Simulation summary

Q: What does revTPSS give for Hf5Zr3C2N6 (space group Pm) (remark: doubtful: it includes the strain energy of another functional's geometry)?
A: The energy of mixing from Hf4CN3 and Zr4CN3 in the R-3m structure is 4.828 meV/atom.